G0W0@ωB97X-D3(BJ)//ωB97X-D3(BJ) gives gaseous [InCl3]2 (name: indium trichloride dimer) (remark: not checked against measurements) a binding energy of occupied level 8 (counted from the highest, with levels of like energy grouped) of 16.2 eV, a binding energy of occupied level 9 (counted from the highest, with levels of like energy grouped) of 24.6 eV, a binding energy of occupied level 10 (counted from the highest, with levels of like energy grouped) of 24.6 eV, a binding energy of occupied level 11 (counted from the highest, with levels of like energy grouped) of 25.3 eV, a binding energy of occupied level 12 (counted from the highest, with levels of like energy grouped) of 26.5 eV and a binding energy of occupied level 13 (counted from the highest, with levels of like energy grouped) of 26.6 eV.
G0W0@ωB97X-D3(BJ)//ωB97X-D3(BJ) predicts that gaseous Ga(NEtMe)3 (name: tris(ethylmethylamido)gallium) (remark: not checked against measurements) has a binding energy of occupied level 8 (counted from the highest, with levels of like energy grouped) of 13.6 eV, a binding energy of occupied level 9 (counted from the highest, with levels of like energy grouped) of 13.7 eV, a binding energy of occupied level 10 (counted from the highest, with levels of like energy grouped) of 14.2 eV, a binding energy of occupied level 11 (counted from the highest, with levels of like energy grouped) of 14.6 eV, a binding energy of occupied level 12 (counted from the highest, with levels of like energy grouped) of 14.9 eV and a binding energy of occupied level 13 (counted from the highest, with levels of like energy grouped) of 15.4 eV.
G0W0@ωB97X-D3(BJ)//ωB97X-D3(BJ) gives gaseous MgCl(NEtMe) (name: chloro(ethylmethylamido)magnesium) (remark: not checked against measurements) a binding energy of occupied level 8 (counted from the highest, with levels of like energy grouped) of 14.5 eV, a binding energy of occupied level 9 (counted from the highest, with levels of like energy grouped) of 15.1 eV, a binding energy of occupied level 10 (counted from the highest, with levels of like energy grouped) of 15.9 eV, a binding energy of occupied level 11 (counted from the highest, with levels of like energy grouped) of 16.3 eV, a binding energy of occupied level 12 (counted from the highest, with levels of like energy grouped) of 19.5 eV and a binding energy of occupied level 13 (counted from the highest, with levels of like energy grouped) of 21.5 eV.
G0W0@ωB97X-D3(BJ)//ωB97X-D3(BJ) predicts that gaseous Mg(SiMe3)Cl (name: chloro(trimethylsilyl)magnesium) (remark: not checked against measurements) has a binding energy of occupied level 8 (counted from the highest, with levels of like energy grouped) of 22.0 eV, a binding energy of occupied level 9 (counted from the highest, with levels of like energy grouped) of 22.9 eV and a binding energy of occupied level 10 (counted from the highest, with levels of like energy grouped) of 23.6 eV.